First-principles data

monoclinic AsSBr (P2_1/c), T/K = 600 | r2SCAN+rVV10 | lattice thermal conductivity κ_L: 0.52 W/m-K | phonon thermal conductivity of the isotopically pure crystal: 0.52 W/m-K | lattice thermal conductivity of a polycrystal with 100 nm grains: 0.48 W/m-K | phonon thermal diffusivity: 0.33 mm²/s | isochoric volumetric heat capacity: 1.56 MJ/(m³ K) | anharmonic phonon linewidth as a percentage of phonon frequency (weighted by heat capacity): 4.8